HgIn2SnSe2S4 (space group I41/amd), (001) surface plane by r2SCAN+rVV10 → specific surface energy 0.33 J m-2
Ba12Lu23AgO48 (space group Pm) by DFT-r2SCAN → D_calc 8.64 g/cc, ΔE vs. competing phases 57 meV/atom, atomisation energy per atom 6.55 eV atom⁻¹